Simulation summary

GaAlB2As4 [Amm2], Hg substituting for Ga, 1 in 4
functional: DFT (PBEsol)
remark: doubtful
net spin magnetic moment per cell: 0.193 Bohr magnetons
maximum local spin moment: 0.027 Bohr magnetons

Ga₂PdY [Cmcm], neutral Y_Pd, 32-atom cell, μ_i = μ_i(pure element)
functional: r²SCAN+D3(BJ)+SOC
energy of formation: 2.92 eV